Calculated properties

When cubic zinc-blende AlN with 25% of the cations substituted by Ca and 12.5% by V (relaxed lattice parameters and positions (zero stress), one Al30Ca12V6N48 SQS, no configurational averaging) is calculated with HSE06 on r²SCAN+rVV10 geometries (remark: not checked against measurements), the energy relative to the rock salt phase is -185.2 meV per formula unit.